Re2 S2 Se4 W1 (Cm)
functional: r2SCAN+D3(BJ)
mean distance from the Re site to its 6 nearest neighbours: 2.473 Å

Ti4ReSe8 (C2/m, #12)
functional: GGA-PBEsol
mean distance from the Re site to its 6 nearest neighbours: 2.491 Å

ReSTe (Cm)
functional: r2SCAN+rVV10
mean distance from the Re site to its 6 nearest neighbours: 2.558 Å